Calculated properties

When MnCoPd₂ (Pmmm) (+1.2% isotropic strain within the (100) plane) is calculated with DFT (PBE), the density of states N(E) averaged over approximately EF ± 0.2 eV is 0.844 states/eV per atom, the mean magnitude of the group velocity on the Fermi surface is 3.085 10⁵ m/s, the spin polarization near EF is -64.07 %, the largest local magnetic moment (spin contribution) is 3.754 Bohr magnetons, the strain energy Es is 3.679 meV atom⁻¹ and the mean biaxial stress (tension positive) is 3.424 GPa.
We ran TPSS on 4H-germanium carbide (P63mc (form 1) before relaxation) (remark: doubtful: it includes the strain energy of another functional's geometry) and found that its energy relative to the R3̄m phase is -109.8 meV atom⁻¹.